Calculated properties

hexagonal Al3IrTa2 (space group #194), (10-10)-oriented surface, 8.9 Å film by r2SCAN meta-GGA => electron work function 4.02 eV
monoclinic PdV5 (space group #12), (100)-oriented surface, 4.4 Å film by DFT (PBEsol) => electron work function 3.86 eV
orthorhombic Al4CuPdCa2 (space group #38), (010)-oriented surface, 6.2 Å film by DFT (PBEsol) => electron work function 3.68 eV
HfTi2Sb (space group Cmcm), (001) surface, 3.9 Å film by HSE06 hybrid DFT => electron work function 4.01 eV
orthorhombic AlGa2Mg3 (space group #72), (010)-oriented surface, 21.3 Å film by r2SCAN meta-GGA (remark: doubtful) => electron work function 3.56 eV
hexagonal Ni4LaCaGe2 (space group #187), (11-20)-oriented surface, 8.1 Å film by HSE06 hybrid DFT => electron work function 3.64 eV
Zr3Co2PtAl3 (space group P-62m), (10-10) surface, 6.0 Å film by DFT (PBEsol) => electron work function 3.62 eV
hexagonal AgScGe (space group #187), (11-20)-oriented surface, 6.5 Å film by optPBE-vdW => electron work function 4.36 eV